CsNaCd3O4 in Cm / hybrid DFT (HSE06) / magnetization M: 0.00 Bohr magnetons per atom
MnSe2 in Pnnm / r2SCAN+rVV10 / magnetization M: 0.00 Bohr magnetons per atom [expt.: MnSe2 (P-3m1): saturation moment per atom = 1.3 μB (monolayer, film, approximate, MBE-grown on GaSe-seeded GaAs)]
LuIrGe in Pnma / DFT (r2SCAN) / magnetization M: 0.00 Bohr magnetons per atom
BaBiPo8 in R-3m / r2SCAN+rVV10 / magnetization M: 0.00 Bohr magnetons per atom
Li6SnSi2O9 in Cmc2_1 / DFT (r2SCAN) / magnetization M: 0.00 Bohr magnetons per atom
LaPd2Ga2 in I4/mmm / DFT (r2SCAN) / magnetization M: 0.00 Bohr magnetons per atom
CaPd3In2 in P6mm / DFT (r2SCAN) / magnetization M: 0.00 Bohr magnetons per atom
CsBaBi in Pnma / hybrid DFT (HSE06) / magnetization M: 0.00 Bohr magnetons per atom